With LDA, we obtain for CrW (P4/nmm, No. 129) a theoretical bandgap of 0.00 eV.
With HSE12, we obtain for the (110) facet of Fr2Te3 (Cmc21, No. 36) (6.9 Å thin film) a theoretical bandgap of 2.23 eV.
With HSE06, we obtain for the (110) facet of CoRhTiZn (F-43m, No. 216) (6.2 Å thin film) a theoretical bandgap of 0.00 eV.
With MS-PBEl, we obtain for a (100)-oriented film of InMgPt2 (thickness ≈ 8 Å, indexed as {110} in the underlying tetragonal cell, Cd substituted for the outermost In) a theoretical bandgap of 0.00 eV.
Calculations on a (101)-oriented film of PtRu2Sc3 (approximately 12 Å thick, {310} in cubic notation, with iron replacing the outermost ruthenium) with HSE06 yield a theoretical bandgap of 0.00 eV.
With PBEsol, we obtain for AlAs4GaInSb (I-4, No. 82) a theoretical bandgap of 0.00 eV.
Calculations on Ir4La4PdZn3 (P2/m, No. 10) with PBEsol yield a theoretical bandgap of 0.00 eV.
Calculations on the (110) surface of TiW2Mn (F-43m) (4.3 Å film) with HSE06 yield a theoretical bandgap of 0.00 eV.
Calculations on Ag4AlGa3Se8 (P1, No. 1) with LDA yield a theoretical bandgap of 0.49 eV.
Calculations on AlAsGa2Sb2 (P1, No. 1) with HSE06 yield a theoretical bandgap of 1.00 eV.
Calculations on a nanosheet of CoMoO6Te (P21212, No. 18) (2 ML) with HISS (remark: not the ground state) yield a theoretical bandgap of 4.19 eV.
With r2SCAN, we obtain for the (010) surface of Ti4CoAl3 (Cm) (6.0 Å film) a theoretical bandgap of 0.00 eV.